Calculated properties

According to rev-vdW-DF2, a neutral Mg-on-Pd antisite (site 3 of 4) in Ca3MgPd8 (Cm) (36-atom cell) has a D(E) averaged from about 0.4 eV below to about 0.4 eV above E<sub>F</sub> of 0.499 states/eV per atom.

According to MGGAC, Ag substituting for Pd (site 2 of 3) in La2ScPd4Sb3 (P-4m2) (6.25% Ag) has a D(E) averaged from about 0.4 eV below to about 0.4 eV above E<sub>F</sub> of 0.475 states/eV per atom.

At the DFT (LDA) level, the Al<sub>Ir</sub><sup>0</sup> defect in Hf<sub>2</sub>IrAl<sub>3</sub> (P6<sub>3</sub>/mmc) (36-atom supercell) shows a D(E) averaged from about 0.4 eV below to about 0.4 eV above E<sub>F</sub> of 0.755 states/eV per atom.

According to OFR2, the In<sub>Sn</sub> defect in AuAg<sub>2</sub>Sn (P4/mmm) (substituted fraction x = 1/8) has a D(E) averaged from about 0.4 eV below to about 0.4 eV above E<sub>F</sub> of 0.311 states/eV per atom.

At the SOGGA level, the Zn<sub>Si</sub> defect in TiSi<sub>2</sub> (P3<sub>2</sub>12) (substituted fraction x = 1/18) shows a D(E) averaged from about 0.4 eV below to about 0.4 eV above E<sub>F</sub> of 0.493 states/eV per atom.

At the DFT (LDA) level, a neutral Hf vacancy (site 1 of 2) in Hf4MoC3N2 (R-3m) (30-atom cell) shows a D(E) averaged from about 0.4 eV below to about 0.4 eV above E<sub>F</sub> of 0.234 states/eV per atom.

At the HSE12s level, Ni7AgB4 (Immm) (close pair) shows a D(E) averaged from about 0.4 eV below to about 0.4 eV above E<sub>F</sub> of 0.337 states/eV per atom.

At the DFT-HSE06 level, a neutral Bi-on-Sr antisite in Sr4Au3Bi (I4/mmm) (32-atom cell) shows a D(E) averaged from about 0.4 eV below to about 0.4 eV above E<sub>F</sub> of 0.355 states/eV per atom.

According to DFT-PBEsol, Sn substituting for Al in Nb4AlC3 (P63/mmc) (12.5% Sn) has a D(E) averaged from about 0.4 eV below to about 0.4 eV above E<sub>F</sub> of 0.316 states/eV per atom.

At the DFT-HSE06 level, Al substituting for Ni in NbNi2Si2 (I4/mmm) (1 in 10) shows a D(E) averaged from about 0.4 eV below to about 0.4 eV above E<sub>F</sub> of 0.254 states/eV per atom.

According to DFT-PBEsol, the Pt<sub>Ti</sub><sup>0</sup> defect in Ti<sub>2</sub>PtPd (Cmmm) (32-atom supercell) has a D(E) averaged from about 0.4 eV below to about 0.4 eV above E<sub>F</sub> of 1.040 states/eV per atom.

At the DFT-HSE06 level, the Pt<sub>W</sub><sup>0</sup> defect in WPt<sub>6</sub>In (P4/mmm) (32-atom supercell) shows a D(E) averaged from about 0.4 eV below to about 0.4 eV above E<sub>F</sub> of 0.397 states/eV per atom.